{"compound": "4H-SiC", "system": "complex formed by an O dopant on a C site and a Si-on-C antisite, 4H polytype, charge +1, spin 1/2, on the hexagonal site of C and the quasi-cubic site of C, about Cs symmetry, nucleus: Si with 4 C at 1.86 to 1.90 Å, 3.1 Å from the atom with the most spin, mean of 2 alike", "method": "HSE06", "remark": "this charge is never the stable one; the isotropic part lacks core polarization", "isotropic ²⁹Si hyperfine coupling a [MHz]": -15.8, "axial ²⁹Si hyperfine coupling b (A∥ = a + 2b) [MHz]": -0.93}